Calculated properties

C6H11NO2 (Pna21), at 4 GPa by DFT-LDA → calculated band gap 4.5 eV
monoclinic TaNb2Co2Al7 (Cm), +1.5% uniaxial strain along [010], other dimensions held by r²SCAN → calculated band gap 0.0 eV
monoclinic Fe2Pt3Pd2 (C2/m) by optPBE-vdW → calculated band gap 0.0 eV
tetragonal Y2Fe2O5 (P42/m) by PBEsol+SOC → calculated band gap 0.0 eV